With r²SCAN molecular dynamics, we obtain for the O PKA in indium gallium zinc oxide (InGaZnO4) (layered Ga/Zn-ordered phase, b < a < c, coordinated to 1 Ga + 3 In, 182 atoms, T = 0 K, direction about 3° from [001] at 56° to the closest bond, passing 1.7 Å from the O atom 4.5 Å along the path, one run at 15.7 eV recoil) (remark: may be off, as a trajectory didn't conserve energy well) a PKA kinetic energy at t = 2.45 fs of 14.93 eV, a PKA kinetic energy at t = 4.09 fs of 13.85 eV, a PKA kinetic energy at t = 5.76 fs of 12.54 eV, a PKA kinetic energy at t = 8.37 fs of 10.47 eV, a PKA kinetic energy at t = 12.2 fs of 8.01 eV and a PKA kinetic energy at t = 18.96 fs of 5.18 eV.
With r²SCAN molecular dynamics, we obtain for a recoiling As atom in AlAs (F-43m) (bonded to 4 Al, 144-atom cell at 0 K, kicked along [0.17 -1 0.01], 48° from pointing at a bonded neighbour, on a line that passes 1.6 Å from the Al atom 4.4 Å ahead, one trajectory after a recoil of 17.2 eV) a PKA kinetic energy at t = 677.84 fs of 0.24 eV.
With r²SCAN molecular dynamics, we obtain for the In PKA in InGaAs2 (ZB with CuAu ordering, 4 As nearest neighbours, 144-atom cell, 0 K, PKA direction ~3° off [-1-1-1], 67° off the nearest-neighbour bond, straight-line miss distance 2.1 Å at the As atom 4.3 Å ahead, single run at 9.09 eV) (remark: may be off, as a trajectory didn't conserve energy well) a PKA kinetic energy at t = 73.68 fs of 3.63 eV, a PKA kinetic energy at t = 113.23 fs of 1.16 eV, a PKA kinetic energy at t = 165.73 fs of 0.26 eV, a PKA kinetic energy at t = 248.23 fs of 0.06 eV, a PKA kinetic energy at t = 375.73 fs of 0.13 eV and a PKA kinetic energy at t = 563.23 fs of 0.11 eV.
Calculations on the Se PKA in tungsten(IV) selenide (WSe2) (2H polytype, bonded to 3 W, 150-atom supercell at 0 K, r2SCAN+rVV10 lattice, recoil along [0.7 0.3 -1 0.48], 31° off a bond direction, passing 0.9 Å from the Se atom 4.6 Å ahead, single trajectory at 67.5 eV recoil) with r²SCAN molecular dynamics yield a PKA kinetic energy at t = 698.21 fs of 0.47 eV, a PKA kinetic energy at t = 1039.66 fs of 1.43 eV and a PKA kinetic energy at t = 1561.57 fs of 0.08 eV.
With r²SCAN molecular dynamics, we obtain for a recoiling B atom in BN (F-43m) (bonded to 4 N, 184-atom cell at 0 K, kicked about 3° off [100], 53° from pointing at a bonded neighbour, on a line that passes 0.2 Å from the B atom 3.6 Å ahead, one trajectory after a recoil of 35.7 eV) a PKA kinetic energy at t = 22.55 fs of 0.11 eV, a PKA kinetic energy at t = 34.87 fs of 0.88 eV, a PKA kinetic energy at t = 51.11 fs of 0.85 eV, a PKA kinetic energy at t = 77.44 fs of 0.27 eV, a PKA kinetic energy at t = 115.86 fs of 0.17 eV and a PKA kinetic energy at t = 172.32 fs of 0.17 eV.
With r²SCAN molecular dynamics, we obtain for the Sb PKA in aluminium antimonide (AlSb) (No. 216) (one simulation of a primary knock-on atom with 4 bonds to aluminum, 0 K cell of 144 atoms, launched with 13.1 eV roughly 3° off [100] and 52° from head-on toward a bonded neighbor, launch line passing 2.0 Å from the aluminum atom 4.7 Å ahead) a PKA kinetic energy at t = 7.68 fs of 12.57 eV, a PKA kinetic energy at t = 10.2 fs of 12.19 eV, a PKA kinetic energy at t = 15.37 fs of 11.24 eV, a PKA kinetic energy at t = 23.57 fs of 9.62 eV, a PKA kinetic energy at t = 35.59 fs of 7.70 eV and a PKA kinetic energy at t = 52.68 fs of 5.69 eV.
With r²SCAN molecular dynamics, we obtain for a recoiling Ga atom in GaN (P63mc) (wurtzite structure, bonded to 4 N, 192-atom cell at 0 K, kicked along [0.78 0.11 -0.89 -1], 52° from pointing at a bonded neighbour, on a line that passes 1.1 Å from the Ga atom 4.4 Å ahead, one trajectory after a recoil of 29.7 eV) a PKA kinetic energy at t = 58.24 fs of 0.95 eV, a PKA kinetic energy at t = 86.42 fs of 0.35 eV, a PKA kinetic energy at t = 131.15 fs of 0.21 eV, a PKA kinetic energy at t = 193.09 fs of 0.15 eV, a PKA kinetic energy at t = 288.91 fs of 0.10 eV and a PKA kinetic energy at t = 436.28 fs of 0.07 eV.
With r²SCAN molecular dynamics, we obtain for the N PKA in disilicon dinitride oxide (Si2N2O) (single 17.2 eV recoil event, 200-atom sinoite supercell with a > b > c at 0 K, struck atom 3-fold coordinated by Si, momentum along [-0.36 -1 0.1], at 69° to the direction of a bonded atom, initial line of flight passing 0.2 Å from the O atom 4.1 Å ahead) a PKA kinetic energy at t = 2.92 fs of 15.72 eV, a PKA kinetic energy at t = 3.66 fs of 15.09 eV, a PKA kinetic energy at t = 5.15 fs of 13.73 eV, a PKA kinetic energy at t = 8.31 fs of 10.71 eV, a PKA kinetic energy at t = 11.83 fs of 7.48 eV and a PKA kinetic energy at t = 17.13 fs of 4.32 eV.
With r²SCAN molecular dynamics, we obtain for the In PKA in indium(III) phosphide (InP) (No. 216) (one simulation of a primary knock-on atom with 4 bonds to phosphorus, 0 K cell of 144 atoms, launched with 11.9 eV roughly 3° off [111] and 3° from head-on toward a bonded neighbor, launch line passing 0.1 Å from the phosphorus atom 2.5 Å ahead) a PKA kinetic energy at t = 73.28 fs of 1.07 eV, a PKA kinetic energy at t = 114.93 fs of 0.58 eV, a PKA kinetic energy at t = 167.11 fs of 0.35 eV, a PKA kinetic energy at t = 250.59 fs of 0.27 eV, a PKA kinetic energy at t = 375.81 fs of 0.22 eV and a PKA kinetic energy at t = 558.42 fs of 0.01 eV.
Calculations on a recoiling Sb atom in Sb2Te3 (tetradymite structure, bonded to 6 Te, 140-atom cell at 0 K, at r2SCAN+rVV10's lattice, kicked along [-1 0.39 0.61 0.14], 19° from pointing at a bonded neighbour, on a line that passes 1.0 Å from the Te atom 2.8 Å ahead, one trajectory after a recoil of 20.6 eV) with r²SCAN molecular dynamics yield a PKA kinetic energy at t = 859.51 fs of 0.02 eV and a PKA kinetic energy at t = 1294.51 fs of 0.11 eV.